{"compound": "a single Zn adatom on Al(100)", "method": "r2SCAN+rVV10", "shortest distance to an Al atom at the most stable adsorption site [Å]": 2.49, "perpendicular height over the clean surface's highest atom, in the most favorable site [Å]": 1.22, "adatom local spin magnetic moment, magnitude, by Hirshfeld analysis at the energetically most favorable site [μB]": 0.00}